Calculated properties

We ran r2SCAN on As substituting for N (site 3 of 4) in In5GaN4Sb2 [Cm] (25% As) and found that its unit cell dimension a is 14.83 Å, its unit cell dimension b is 3.929 Å, its lattice constant c is 9.410 Å, its average of the 4 shortest interatomic distances from the doping site is 2.589 Å and its lattice volume change on a per-atom basis is 11.59 %. When a W dopant on a Mo site in Al$_3$Mo$_2$V$_2$ [R$\bar{3}$m] (1 in 8) is calculated with optB88-vdW, the DOS within ~0.4 eV of E$_F$ is 0.629 states/eV per atom. When HfGeO4 [P4/nbm] is calculated with DD-r2SCANH, the E$_{onset}$ (α = 10 μm⁻¹) is 6.674 eV, the reflectivity at 589 nm is 10.67 %, the refractive index at 589 nm is 1.970, the 589 nm extinction coefficient is 0.000, the refractive index at 193 nm is 2.370 and the 193 nm extinction coefficient is 0.001. When the (100) surface of Ta5Mo4 [I4/mmm] (4.8 Å film) is calculated with HSE06 (remark: doubtful: it includes the strain energy of another functional's geometry), the surface energy per unit area is 3.70 J m-2. We ran HSE06 on an Y dopant on a Sn site in Au$_5$Sn [R32] (1 in 4) (remark: doubtful: it includes the strain energy of another functional's geometry) and found that its energy of substitution is -2.31 eV. When Ta4Se3S3 [Pm] is calculated with r2SCAN, the Debye temperature from elastic constants is 289.8 K. When CoNi$_3$ [C2/m] is calculated with PBEsol, the unit cell dimension a is 4.232 Å, the unit cell dimension b is 2.445 Å, the lattice constant c is 8.135 Å, the mass per unit volume is 9.415 g cm⁻³, the mean nearest-neighbor separation is 2.440 Å and the average distance between Ni and its 12 nearest neighbours is 2.449 Å. We ran BEEF-vdW on Mo$_4$Nb$_3$W [P4/mmm] and found that its DOS within ~0.4 eV of E$_F$ is 0.602 states/eV per atom.